Simulation summary

In experiments on the (111) surface of Cu (Fm-3m), the work function is 4.94 eV (fcc, single crystal, (111) face, photoemission).
Q: What does PBEsol give for the (111) facet of copper (Cu) (Fm-3m, no. 225) (non-reconstructed) (remark: not checked against measurements)?
A: The work function φ is 4.92 eV.